Simulation summary

formula  symmetry  theory  remark  ΔH_mix relative to Ba5Ta2Nb2O15 (P-3m1) and Sr5Ta2Nb2O15 (P-3m1) [meV atom⁻¹]
Nb2Ta2Sr3Ba2O15  No. 156  PBE  doubtful: it includes the strain energy of another functional's geometry  4.468
Ba3Sr2Ta2Nb2O15  P3m1  r²SCAN  doubtful: the cell and its end members may not have kept one structure  10.06